DFT results

formula	case	theory	remark	gas-phase electronic energy component of the Gibbs free energy of activation at 25 °C [kJ/mol]	continuum solvation contribution to the Gibbs energy of activation at 25 °C [kJ/mol]	ZPE contribution to ΔG‡ at 25 °C [kJ/mol]	thermal contribution to the activation enthalpy (excluding zero-point energy) at 25 °C [kJ/mol]	entropic barrier −TΔS‡ at 25 °C [kJ/mol]
NbO(OH)2-NHNbO(OH)2 + H3PO4 reaction in water (Nb–N cleavage, cluster model of an oxidized Nb nitride surface)	1 M etchant, 3 more waters treated explicitly, bond from the metal to the incoming group forms first	ωB97M-V/SMD//B3LYP-D4	this method missed its lab check; the metal has fewer neighbors than in many solids, so may react far more easily than its film; the metal may hold too few waters; ωB97M-V's barriers on metals are below measured ones; forms with a further bridge, which can be much lower, were left out	32.7	-7.5	2.3	0.1	1.3